DFT results

crystal & symmetry & system & functional & remark & ionization energy [eV] \\
\hline
orthorhombic CdZn2S3 & Imm2 & (100)-oriented surface, 9.7 Å thick film & HSE06 hybrid DFT & - & 6.65 \\
tetragonal MgZn2WN4 & I-42m & (100)-oriented surface, 4.7 Å thick film & N12 & - & 5.14 \\
monoclinic In2GaTeSe2 & Cm & two-dimensional crystal, 1 ML & SG4 & doubtful & 5.37 \\
monoclinic In2Ga2P3As & Cm & (010)-oriented surface, 10.1 Å thick film & r²SCAN+D3(BJ) & - & 5.44 \\